Simulation summary

According to harmonic transition-state theory on optB88-vdW//rev-vdW-DF2, the HCOOH* → COOH* + H* step on an Ru(0001) slab with 1.3 chd per nm² already adsorbed (1.59 nm² cell, chd: 1,3-cyclohexadiene) (remark: the same calculation in rev-vdW-DF2 missed its lab check on clean surfaces' barriers; the search may have missed a lower arrangement of the layer) has a log10 kf(200 °C) in s⁻¹ of 10.5, a log10 kf(300 °C) in s⁻¹ of 10.8, a log10 kf(400 °C) in s⁻¹ of 11.1 and a log10 of the reverse rate constant in s⁻¹ at 300 °C, per site at unit coverages of 4.3.

At the r2SCAN+rVV10 level, (Si, Ce):Hf0.5Zr0.5O2, antipolar orthorhombic Pbca, Si/(all cations) = 3.12%, Ce/(all cations) = 3.12% (stress-free, one quasi-random Hf15Zr15SiCeO64 cell) shows an ECN of Ce of 6.7, an average bond length lav of Ce of 2.255 Å, an ECN of O of 3.3 and an average bond length lav of O of 2.119 Å.

At the harmonic transition-state theory on RPBE//rev-vdW-DF2 level, the reaction SiH3N(CH3)2* → N(CH3)2* + SiH3* on Si-terminated C54-TiSi2(111) precovered with 3.9 (Cp) per nm² (1.82 nm² cell) (remark: it may split as it lands; the layer has a lower arrangement that the search missed; the surface itself rearranges; the layer rearranges into a higher form than its reference, and a lower one may exist; getting through the layer probably has a higher barrier; may be too fast, as any rise to the separated fragments isn't counted; the reactant is unbound in this method, so this means little) shows a log10 kf(200 °C) in s⁻¹ of -10.2, a log10 kf(300 °C) in s⁻¹ of -6.8 and a log10 kf(400 °C) in s⁻¹ of -4.3.

At the HISS level, a tantalum atom occupying a gallium lattice site (Ta_Ga) in CuAu-type As2GaIn (net spin 0 μB at charge +2 and 1 μB at charge +1) (remark: such values missed their lab check) shows a PL FWHM (0 K, electron capture, initial charge +2) of 0.14 eV.

At the r2SCAN on HSE06 geometries level, a lutetium atom occupying a hafnium lattice site paired with a tantalum atom occupying a hafnium lattice site (Lu_Hf–Ta_Hf) in m-hafnium dioxide (charge +1, spin 1/2, about C1 symmetry, nucleus: Hf with 7 O at 2.03 to 2.29 Å, 2.14 Å from the atom with the most spin) (remark: the isotropic part lacks core polarization) shows an isotropic hyperfine coupling constant of ¹⁷⁷Hf of -17.0 MHz and an axial part (A∥ − A_iso)/2 of the ¹⁷⁷Hf hyperfine tensor of -0.66 MHz.

According to r²SCAN, Al-substituting Nb at the [001] symmetric tilt Σ5 (310) grain boundary in CsCl-type RhAl (substituting for Al 1.9 Å from the boundary plane, one solute atom per 0.84 nm²) (remark: not checked against measurements) has an E_seg relative to a substitutional site in bulk RhAl (negative if bound) of -0.99 eV.

At the r2SCAN+rVV10 level, Mg/Hf co-substituted wurtzite Al0.67Sc0.33N with cation-site fractions of 4.17% Mg and 4.17% Hf (stress-free, one quasi-random Al28Sc16Hf2Mg2N48 cell, uniform polarization reversal through the layered hexagonal structure) shows an average relative displacement of anions and cations on polarization reversal of 1.002 Å and an average dynamical charge per anion along the switching path of -3.04 e.

According to r2SCAN+rVV10, the reaction N-H* + N-Ti(NMe2)3* → (N)2Ti(NMe2)2* + HNMe2 (later ligand exchange; following N-H* + Ti(NMe2)4 → N-Ti(NMe2)3* + HNMe2; the grafted Ti is bonded to one NH of the surface) on β-Si3N4(0001) surface with 6.0 NH2/nm² and 6.0 NH/nm² (1.50 nm² cell) (remark: may be largely strain) has a highest occupied orbital energy E_HOMO of the reacted slab (vacuum level at zero, any gaseous product desorbed) of -4.40 eV, an energy of the slab's lowest unoccupied state relative to the vacuum level after reaction and removal of any gas-phase product of -1.60 eV and an outward dipole of the supercell after the reaction and removal of any gaseous by-product, minus that of the pre-reaction surface of -0.16 e Å.

At the r²SCAN level, Cu at the Σ5 (310)[001] symmetric tilt grain boundary in bcc W (one solute atom per 0.79 nm²) (remark: not checked against measurements) shows a segregation energy to the free surface, referenced to a substitutional solute in bulk W, most favourable site on either fracture surface (negative favours segregation) of -2.25 eV.

At the PBEsol on HSE06 geometries level, a gallium atom occupying an aluminum lattice site paired with a magnesium atom occupying an aluminum lattice site (Ga_Al–Mg_Al) in sapphire (aluminium oxide) (charge 0, spin 1/2, about C1 symmetry, nucleus: O with 3 Al at 1.87 to 2.01 Å and 1 Ga at 1.89 Å, 2.85 Å from the atom with the most spin) shows an isotropic hyperfine interaction with the oxygen-17 nucleus of 0.50 MHz, a ¹⁷O anisotropic hfi parameter (A∥ − a)/2 of -4.84 MHz, a ¹⁷O quadrupole coupling constant of -2.91 MHz and a Voronoi atomic spin population ρ of 0.028 electrons.

At the r2SCAN+rVV10 level, Si dangling bond with two Si and one O back bonds near the Si(001)/Al2O3 interface (0.6 Å into the Si from interface 1, the upper (001) face of Si against Al2O3, total charge 0, reaction: among the atoms of Si-H + HCl, a step that breaks Si-H and O-H and forms Si-Cl, Al-O and H-H) (remark: one path at one site in one model; a more direct path may be much lower; not checked against measurements) shows an energy of the transition state with respect to a lone neutral passivated site and a free HCl molecule of 0.78 eV.

According to r2SCAN+rVV10, the reaction GeCl3* → GeCl2* + Cl* (decomposition of an adsorbed fragment; the group's Cl moves to a surface Ge atom that is two bonds from its site, and its Ge atom bonds to a surface Ge atom that is two bonds from its site) at the two atoms of one dimer (Ge-GeCl3 and Ge-Cl) on otherwise clean Si(001)-2×1, with its top layer of Ge (2.36 nm² cell) has a R(Cl-Ge) in the transition-state geometry, new bond of 2.24 Å, a d(Ge–Ge) at the TS (bond formed) of 3.82 Å, a transition-state interatomic distance of the Ge–Cl bond broken in the reaction of 3.66 Å and a lower bound on ν‡ (imaginary mode, absolute value) of 78 cm-1.